Compound & System & Method & Remark & Dopant solution energy (bixbyite Gd2O3 consumed, monoclinic HfO2 formed) [eV per Gd] & Change in E_vac(dopant side) − E_vac(far side) due to doping [eV] \\
\hline
a free-standing (010) film of 6 cation layers cut from polar orthorhombic (Pca21) Hf0.5Zr0.5O2 & polar axis c, Hf and Zr in alternate planes, 2×1 cell, bare, doped with 2 Gd for Hf and 1 O vacancy per 53 Å² cell, dopants in the second cation layer & r2SCAN+rVV10 & not checked against measurements; includes a move of the O vacancy to the surface & -0.097 & -0.80 \\